Simulation summary

## Co<sub>3</sub>Mn (#187)
MEAM (force field) results
lowest optical phonon at the zone centre (negative if imaginary): 97.83 cm⁻¹

## ordered Hf<sub>0.5</sub>Zr<sub>0.5</sub>SiO<sub>4</sub> (#119)
DFT (PBEsol) results
lowest optical phonon at the zone centre (negative if imaginary): 132.3 cm⁻¹

## Re (P63/mmc), +2% uniaxial strain along [0001]
DFT (PBEsol) results
lowest optical phonon at the zone centre (negative if imaginary): 85.93 cm⁻¹

## β-AuTi<sub>3</sub>, +0.8% (001) biaxial strain
DFT (PBEsol) results
lowest optical phonon at the zone centre (negative if imaginary): 105.0 cm⁻¹

## fluorite-type Al<sub>2</sub>Cu, -3% biaxial (001) strain at constant perpendicular cell length
DFT (PBEsol) results
lowest optical phonon at the zone centre (negative if imaginary): 295.8 cm⁻¹

## ordered Si<sub>0.5</sub>Ge<sub>0.5</sub> (#164)
DFT (LDA) results
lowest optical phonon at the zone centre (negative if imaginary): 64.05 cm⁻¹

## CGe<sub>3</sub> (#187)
GFN1-xTB (tight binding) results
lowest optical phonon at the zone centre (negative if imaginary): 43.90 cm⁻¹

## SnSi3 (R-3m), on the lattice of GeSi3
DFT (r2SCAN) results
lowest optical phonon at the zone centre (negative if imaginary): -89.83 cm⁻¹

## Ni3Ag3Sn2 (Pm)
PET-OMat-S (machine-learned potential) results
lowest optical phonon at the zone centre (negative if imaginary): 49.18 cm⁻¹

## Bi<sub>3</sub>SbY<sub>4</sub> (#221)
optB88-vdW results
lowest optical phonon at the zone centre (negative if imaginary): 51.17 cm⁻¹

## CdHg3Zn2Se6 (P3m1)
Stillinger-Weber (force field) results
lowest optical phonon at the zone centre (negative if imaginary): 22.85 cm⁻¹

## LaBi$_2$AlO$_6$ (R3)
MACE-MPA-0 (machine-learned potential) results
lowest optical phonon at the zone centre (negative if imaginary): 69.50 cm⁻¹

## HfNb<sub>3</sub>O<sub>8</sub> (#111)
SevenNet-l3i5 (machine-learned potential) results
lowest optical phonon at the zone centre (negative if imaginary): 56.41 cm⁻¹

## AlN<sub>3</sub>Sc<sub>2</sub> (#164), -0.8% strain applied along the [0001] axis
CHGNet 0.3.0+D3(BJ) (machine-learned potential) results
lowest optical phonon at the zone centre (negative if imaginary): 133.5 cm⁻¹

## orthorhombic Se<sub>2</sub>Si (#72)
PET-OMat-S+D3(BJ) (machine-learned potential) results
lowest optical phonon at the zone centre (negative if imaginary): 58.26 cm⁻¹

## O<sub>2</sub>Sn (#180)
DFT (PBEsol) results
lowest optical phonon at the zone centre (negative if imaginary): -93.80 cm⁻¹

## As2Te3, sheet, +1.5% uniaxial strain along a shortest lattice vector
DFT (r2SCAN) results
lowest optical phonon at the zone centre (negative if imaginary): 31.45 cm⁻¹

## ordered GaTe<sub>0.25</sub>Se<sub>0.25</sub>S<sub>0.5</sub> (#156)
PBE+D3(BJ) results
lowest optical phonon at the zone centre (negative if imaginary): 20.80 cm⁻¹

## AgAlO<sub>2</sub> (#156)
DFT (LDA) results
lowest optical phonon at the zone centre (negative if imaginary): 38.63 cm⁻¹

## Hg2SeTe (R3m), on the lattice of Cd2SeTe
DFT (PBEsol) results
lowest optical phonon at the zone centre (negative if imaginary): 18.29 cm⁻¹

## MoSeTe (#187), -4.5% (0001) biaxial strain
PET-OMat-S+D3(BJ) (machine-learned potential) results
lowest optical phonon at the zone centre (negative if imaginary): 26.49 cm⁻¹

## GeSSe (#156)
PBE+D3(BJ) results
lowest optical phonon at the zone centre (negative if imaginary): 22.90 cm⁻¹

## AsClTi (#156), -0.5% (0001) biaxial strain
DFT (LDA) results
lowest optical phonon at the zone centre (negative if imaginary): 154.9 cm⁻¹

## AlB2-type B<sub>2</sub>Hf (#191)
DFT (r2SCAN) results
lowest optical phonon at the zone centre (negative if imaginary): 447.4 cm⁻¹

## ordered AgSe<sub>0.5</sub>S<sub>0.5</sub> (#166)
PET-OMat-S (machine-learned potential) results
lowest optical phonon at the zone centre (negative if imaginary): -90.56 cm⁻¹

## ordered Sn<sub>0.2</sub>Si<sub>0.8</sub>C (#156), -3.6% (0001) biaxial strain
DFT (PBE) results
lowest optical phonon at the zone centre (negative if imaginary): 99.54 cm⁻¹

## alpha-GaN, -1% strain applied along the [1-100] axis
DFT (PBE) results
lowest optical phonon at the zone centre (negative if imaginary): 136.2 cm⁻¹
mean electronic relative permittivity: 5.973
long-wavelength refractive index (mean over directions): 2.444
experiment: unstrained GaN (P63mc): refractive index = 2.6 (at 400 nm); unstrained GaN (wurtzite, P63mc): electronic permittivity = 5.35 (high-frequency)

## As<sub>2</sub>BGa (#160), same cell size and shape as GaBP<sub>2</sub>
DFT (PBE) results
lowest optical phonon at the zone centre (negative if imaginary): 63.58 cm⁻¹

## ordered Sn<sub>0.5</sub>Ge<sub>0.5</sub>O<sub>2</sub> (#65), +1.5% strain applied along the [100] axis
DFT (PBEsol) results
lowest optical phonon at the zone centre (negative if imaginary): 123.5 cm⁻¹

## Ba2HfPbO6 (P4/mmm)
DFT (r2SCAN) results
lowest optical phonon at the zone centre (negative if imaginary): 78.85 cm⁻¹

## GeHfO<sub>4</sub> (#65), same cell size and shape as TiGeO<sub>4</sub>
SevenNet-0 (machine-learned potential) results
lowest optical phonon at the zone centre (negative if imaginary): -33.32 cm⁻¹

## rhombohedral graphite (C) (#166), +1.5% (0001) biaxial strain
GFN1-xTB (tight binding) results
lowest optical phonon at the zone centre (negative if imaginary): 778.8 cm⁻¹